First-principles data

Q: What does G₀W₀@HSE06 with spin-orbit coupling give for tetragonal SnZnSb2 in P-42c?
A: The signed inversion gap at the G0W0 level (negative when bands are inverted) is 0.15 eV and the G0W0 class margin is 0.15 eV.

Task: estimate the r2SCAN result for orthorhombic AlCo2Mn5 in Pmn2_1.
Answer: crystallographic density Dx 6.68 g cm⁻³, ΔE vs. competing phases 30 meV atom⁻¹, E_coh 3.87 eV/atom and density of states at the Fermi level 0.43 per eV per atom

Task: estimate the r2SCAN result for orthorhombic Al3NiSiN5 in Pbam.
Answer: ΔEf -1.14 eV/atom

Q: What does r2SCAN+rVV10 give for monoclinic Li24Zr6O29 in Cm?
A: The average volume per atom is 9.4 A^3/atom.